Calculated properties

Within a collision-limit estimate on PBE0-D3(BJ), the gas-phase reaction CdBr → Cd + Br (remark: not checked against measurements) is found to have a log10 of an upper bound on the high-pressure rate constant in s⁻¹ at 200 °C of -3.6, a log10 of an upper bound on the high-pressure rate constant in s⁻¹ at 300 °C of -0.6 and a log10 of an upper bound on the high-pressure rate constant in s⁻¹ at 400 °C of 1.5.
Within a collision-limit estimate on ωB97M(2)//PBE0-D3(BJ), the gas-phase reaction GeF4(NH3) → GeF4 + NH3 (remark: not checked against measurements) is found to have a log10 of an upper bound on the high-pressure rate constant in s⁻¹ at 200 °C of 9.6, a log10 of an upper bound on the high-pressure rate constant in s⁻¹ at 300 °C of 10.9 and a log10 of an upper bound on the high-pressure rate constant in s⁻¹ at 400 °C of 11.8.